Simulation summary

aqueous acid attack by H$_{3}$O⁺ on cluster-modeled SiO$_{2}$ (Si(OSiH$_{3}$)(OH)$_{2}$-OSiH$_{3}$) with hydrolytic Si-O bond rupture (+1 explicit H2O, [etchant] = 1 M, associative route) was studied in r2SCAN-D4/SMD//B3LYP-D4 (remark: this method missed its lab check; in ωB97M-V/SMD it lies below a neighboring minimum, so is no barrier from that side; with so few waters the separated reactants lie too high, so the etchant seems too reactive), where its Gibbs energy of the first transition state relative to the separated reactants (Si-O forms and H transfer, 25 °C) equals 78.1 kJ/mol.
An O atom (neighbours Zn at 2.04 Å (which has 5 O), In at 2.07 Å (4 O), In at 2.12 Å (5 O), Zn at 2.14 Å (5 O); 2.73 Å from the defect) at an O vacancy (charge 0; the missing O was bonded to 2 In and 1 Zn; nearest metals In at 1.7 Å, In at 2.2 Å, Zn at 2.4 Å, In at 3.0 Å and In at 3.1 Å) in amorphous In-Ga-Zn-O (In:Ga:Zn = 2:1:3) was studied in r2SCAN meta-GGA (remark: such values missed their lab check; a learned potential made the glass; the sign means little, as η is near 1), where its quadrupole coupling C_Q of ¹⁷O equals 3.48 MHz and its field-gradient asymmetry η equals 1.
Within harmonic transition-state theory on RPBE//rev-vdW-DF2, the reaction NiCp(NO)* → Ni(Cp)* + NO* on Al/Ni-terminated NiAl(110) precovered with 2.1 CH3CH(CH2)CH3 per nm² (0.94 nm² surface supercell) (remark: may be too fast, as any rise to the separated fragments isn't counted) is found to have a log10 of the forward rate constant in s⁻¹ (200 °C) of 5.8, a log10 of the forward rate constant in s⁻¹ (300 °C) of 7.1, a log10 of the forward rate constant in s⁻¹ (400 °C) of 8.0 and a log10 of the reaction probability per collision from the gas (300 °C, if the layer doesn't block it) of -8.8.
the reaction RuCp2* + O* → Ru(cyclo[CCHCHCHCH])(Cp)* + OH* on Ru(0001) precovered with 10.1 O per nm² (1.59 nm² cell) was studied in harmonic transition-state theory on optB88-vdW//rev-vdW-DF2 (remark: the same calculation in rev-vdW-DF2 missed its lab check on clean surfaces' barriers; the barrier may be too high, as the path starts above the reactants' lowest state; may be too fast, as any rise to the separated fragments isn't counted), where its log10 of the forward rate constant in s⁻¹ (200 °C, per site at unit coverages) equals -1.0, its log10 of the forward rate constant in s⁻¹ (300 °C, per site at unit coverages) equals 1.3 and its log10 of the forward rate constant in s⁻¹ (400 °C, per site at unit coverages) equals 3.0.
The reaction InMe2* → InMe* + Me* (further dissociation; following InMe3 → InMe2* + Me*; the grafted In is bonded to two O of the surface) on bare monoclinic HfO2(-111) (1.31 nm² cell) was studied in r2SCAN+rVV10, where its zero-point correction to the activation barrier equals -0.03 eV and its zero-point correction to the reaction energy equals -0.02 eV.
Zn-doped m-ZrO$_{2}$ (P21/c), 3.12 cat% Zn, with 1.56% compensating O vacancies (lattice-matched to the polar phase's (001) plane under +2% biaxial strain, own minimum-energy orientation, cation disorder from a single Zr$_{31}$ZnO$_{63}$ SQS) was studied in r2SCAN+rVV10 (remark: not checked against measurements), where its mean static permittivity (at fixed strain) equals 19.4, its static permittivity normal to the film (at fixed strain, with its long axis in the film's plane and its twofold axis in the film's plane) equals 21.8, its mean optical permittivity equals 4.82, its lowest principal static permittivity (at fixed strain) equals 16.5, its middle principal static permittivity (at fixed strain) equals 20.0 and its highest principal static permittivity (at fixed strain) equals 21.9.
Within ωB97M-V/SMD//B3LYP-D4, the attack of aqueous F⁻, accompanied by NH$_{4}$⁺, on SiGe (modeled by the Si(GeH$_{3}$)$_{2}$(OH)-GeH$_{3}$ cluster) with rupture of the Si–Ge bond (3 additional explicit water molecules, 1 M preassociated etchant, associative pathway) (remark: this method missed its lab check; the change with temperature is unreliable; ωB97M-V's barriers for Ge and SiGe are far above those from measured etch rates) is found to have a Gibbs energy barrier at 80 °C (largest rise from the reactants or any minimum reached first) of 56.2 kJ/mol and a log10 of the Eyring rate per bond in s⁻¹ (80 °C, 1 mol/L of preassociated etchant) of 4.5.
Within HSE06 hybrid DFT, the ($\mathrm{H_{i}}$–$\mathrm{Sc_{Zr}}$) defect complex in m-zirconium oxide (charge +1, spin 1/2, about C1 symmetry, nucleus: O with 3 Zr at 2.06 to 2.17 Å, 2.8 Å from the atom with the most spin) (remark: a lower, rearranged state exists) is found to have an isotropic ¹⁷O hyperfine coupling a of -3.81 MHz, an axial ¹⁷O hyperfine coupling b (A∥ = a + 2b) of -4.54 MHz, a quadrupole coupling eQVzz/h of ¹⁷O of 0.61 MHz, a field-gradient asymmetry η of 0.51, a net spin on the atom (in its Voronoi cell) of 0.025 electrons and a net s spin on the atom (in its PAW sphere) of 0.001 electrons.
Within r2SCAN with a full core hole, an O atom (neighbours Ga at 1.78 Å (which has 4 O), Ga at 1.78 Å (4 O)) in non-crystalline In-Ga oxide of metal composition In:Ga = 1:5 (quenched, defect-free, sample ID 6, 1 eV broadening applied, energy calibrant: measured ZnO peak) (remark: such values missed their lab check; a learned potential made the glass) is found to have an onset of the O K-edge absorption (where the cross-section reaches 0.25 Mb) of 531.53 eV, a centroid of the O K-edge absorption (over 528 to 548 eV) of 538.33 eV, a peak energy of the O K-edge absorption (1st of 3 peaks) of 534.1 eV, a peak energy of the O K-edge absorption (2nd of 3 peaks) of 536.5 eV and a peak energy of the O K-edge absorption (3rd of 3 peaks) of 540.9 eV.
Within HSE06 on r2SCAN geometries, an In atom (with a share of the trapped electrons; neighbours O at 2.07, 2.11 and 2.19 Å; nearest metal In at 2.75 Å; 4.09 Å from the defect) at interstitial H (charge -1; as a hydroxyl; nearest metals Zn at 2.5 Å, In at 2.6 Å, Zn at 2.9 Å, In at 2.9 Å and Zn at 3.4 Å) in amorphous In-Ga-Zn-O (In:Ga:Zn = 1:1:4) (remark: such values missed their lab check, which had only other elements; a learned potential made the glass; metals trap two of the electrons, and in HSE06 such forms are almost never as stable as charge +1; includes a lasting rearrangement of the glass) is found to have a quadrupole coupling C_Q of ¹¹⁵In of 256 MHz and a field-gradient asymmetry η of 0.80.
The ($\mathrm{N_{O}}$–$\mathrm{N_{O}}$) defect complex in anatase titania (I4$_{1}$/amd) (charge +1, spin 1/2, about Cs symmetry, nucleus: Ti with 4 O at 1.84 to 1.93 Å and 2 N at 1.90 to 2.23 Å, 2.23 Å from the atom with the most spin) was studied in HSE06 hybrid DFT (remark: this charge is never the stable one), where its net spin on the atom (in its Voronoi cell) equals 0.005 electrons, its net s spin on the atom (in its PAW sphere) equals -0.001 electrons, its net p spin on the atom (in its PAW sphere) equals -0.001 electrons and its net d spin on the atom (in its PAW sphere) equals 0.005 electrons.
Within harmonic transition-state theory on r2SCAN+rVV10//rev-vdW-DF2, the surface reaction CNH$_{2}$_ads → CNH_ads + H_ads on CoSi$_{2}$(110), Co/Si termination (remark: the same calculation in rev-vdW-DF2 missed its lab check on barriers) is found to have a log10 of the forward rate constant in s⁻¹ (200 °C) of 4.1, a log10 of the forward rate constant in s⁻¹ (300 °C) of 5.6, a log10 of the forward rate constant in s⁻¹ (400 °C) of 6.7 and a log10 of the backward rate constant in s⁻¹ (300 °C, per site at unit coverages) of 4.6.
Within RPBE//rev-vdW-DF2, the reaction NiCp(NO)* → Ni(NO)* + (Cp)* on Ni-terminated δ-Ni2Si(100) (axes b < a < c) precovered with 22.9 Ni per nm² (1.05 nm² cell) (remark: the saddle has no imaginary mode on a rigid slab) is found to have an activation barrier from the adsorbed reactant of 0.14 eV and an energy of the transition state relative to the gas-phase reactant of -1.69 eV.
single Nb atom on free-standing monolayer 1H-WS$_{2}$ with a V_WS6 vacancy complex (one W and its six S neighbours missing) was studied in RPBE on r2SCAN+rVV10 geometries (remark: the same calculation in r2SCAN+rVV10 missed its lab check; includes a lasting relaxation of the sheet; the empty opening is metastable), where its binding energy (at its deepest site, against the free atom, positive if bound) equals 8.45 eV, its energy relative to the free atom (at the transition state for passing through) equals -8.09 eV, its energy relative to an adatom on the pristine sheet (at its deepest site) equals -6.85 eV and its energy relative to an adatom on the pristine sheet (at the transition state for passing through) equals -6.49 eV.
Within transition-state theory with Eckart tunneling on ωB97M-V//ωB97X-D3(BJ), the gas-phase protolysis ZrCl2F2 + HF → ZrClF3 + HCl (remark: this method missed its lab check on rates; overstated, as the saddle lies below the reactants) is found to have a log10 of the rate constant in cm³ molecule⁻¹ s⁻¹ (100 °C, high-pressure limit) of -12.2, a log10 of the rate constant in cm³ molecule⁻¹ s⁻¹ (200 °C, high-pressure limit) of -12.4, a log10 of the rate constant in cm³ molecule⁻¹ s⁻¹ (300 °C, high-pressure limit) of -12.5 and a log10 of the rate constant in cm³ molecule⁻¹ s⁻¹ (400 °C, high-pressure limit) of -12.5.
Within optB86b-vdW on r2SCAN geometries, Ge migration by the vacancy mechanism in WC (P-6m2) (on W's site, paired with a vacancy of W) (remark: the same calculation in r2SCAN missed its lab check) is found to have an activation energy of diffusion at a fixed vacancy concentration of 2.74 eV.